Calculated properties

Q: What does DD-r2SCAN give for the magnesium-boron pair (Mg_Si–B_Si) in beta-Si3N4 (ground-state configuration in each charge state) (remark: not checked against measurements)?
A: The relaxation volume in charge state 0 is 4.6 Å^3.

Task: estimate the HSE06 on r2SCAN geometries result for Si3Ge (P-4m2) doped with indium to 3.8×10²⁰ cm⁻³ (3.12% of the germanium sites) (ordered alloy, periodically repeated neutral dopants, lattice constants fixed at the undoped r2SCAN values, no SOC) (remark: not checked against measurements).
Answer: energy of the conduction valley at 0.33 of the way from Γ to Z relative to the band edge in the undoped host 0.180 eV and change in the conduction valley energy at 0.33 of the Γ→Z path relative to the band edge due to doping 0.000 eV

Task: estimate the r2SCAN+rVV10 result for the reaction O-W(NtBu)2(NMe2)* + H → O-W(NtBu)2* + HNMe2 (ligand's removal by a hydrogen atom; following O-H* + W(NtBu)2(NMe2)2 → O-W(NtBu)2(NMe2)* + HNMe2; the grafted W is bonded to one O of the surface) on α-cristobalite SiO2(101) slab with 4.9 single Si–OH groups per square nanometer of surface (cell area 1.63 nm²) (remark: the surface has already gained unpaired spins).
Answer: ΔE_ZPE for the forward barrier from the adsorbed state -0.02 eV and ΔZPE of adsorption prior to reaction 0.16 eV

Q: What does r2SCAN ΔSCF give for an O atom (neighbours Zn at 1.95 Å (which has 5 O), In at 2.08 Å (5 O), In at 2.10 Å (5 O); 2.4 Å from the defect) at interstitial H (charge -1; as H on metal; nearest metals In at 1.9 Å, In at 2.5 Å, In at 2.5 Å, Zn at 2.5 Å and Ga at 2.7 Å) in non-crystalline In–Ga–Zn oxide with [In]:[Ga]:[Zn] = 2:1:3 (remark: not checked against measurements; a learned potential made the glass; usually not the lowest form at this charge; without the cell's charged background, about 0.2 eV higher per unit of positive charge)?
A: The E_B(O 1s) − ⟨E_B(O 1s, defect-free film)⟩ is -0.70 eV.

Q: What does r2SCAN-D4//rev-vdW-DF2 give for solid Fe(C17H23)2 (C17H23 has SMILES Cc1ccc(C)[c-]2c(C(C)C)cc(C(C)C)c12) (molecular solid, space group: P-1, formula units per primitive cell: 4) (remark: the same calculation in rev-vdW-DF2 missed its lab check on differences between like compounds)?
A: The electronic sublimation energy (no vibrational corrections) is 132.5 kJ mol⁻¹, the sublimation enthalpy at 298 K, estimated as the static lattice energy magnitude minus 2RT is 127.5 kJ mol⁻¹ and the D4 term of the sublimation energy excluding zero-point and thermal effects is 100.1 kJ mol⁻¹.

Q: What does harmonic transition-state theory on optB88-vdW//rev-vdW-DF2 give for dissociation of surface-bound cyclo[CH2CH2CH2CH2CH2] into cyclo[CH2CH2CH2CH2CH]* and H* on NiAl(100) terminated by Al (remark: the same calculation in rev-vdW-DF2 missed its lab check on barriers)?
A: The log10(k_f/s⁻¹) at 200 °C is 4.0, the log10(k_f/s⁻¹) at 300 °C is 5.3, the log10(k_f/s⁻¹) at 400 °C is 6.3, the log10 k_b (s⁻¹ per site, unit coverages) at 300 °C is -0.6 and the log₁₀ of the surface reaction probability per collision from the gas phase at 300 °C is -6.3.

Q: What does r2SCAN+rVV10 give for the etch step (*Ge)2GeI2 + I2(g) → (*Ge)GeI3 + *GeI (I2 breaking the Ge-Ge back bond; once the site has reacted with 1 HI) on Ge(111) whose top-layer Ge atoms each carry one H (1.25 nm² supercell) (remark: not checked against measurements; a ligand bridges two atoms, which the equation doesn't show; other bonds change too)?
A: The reaction energy from the separated reactants to the product is 0.44 eV.

Q: What does r2SCAN+rVV10 give for a C atom (bonded to H, C and N; one of 2 alike) of intact adsorbed 1,3-dimethylimidazol-2-ylidene on pristine cobalt (0001) substrate (at a coverage of 1.19/nm²)?
A: The d_C-H is 1.08 Å, the carbon–carbon bond length is 1.35 Å, the d_C-N is 1.37 Å and the height above the topmost non-hydrogen atom of the adsorbate-free surface is 4.5 Å.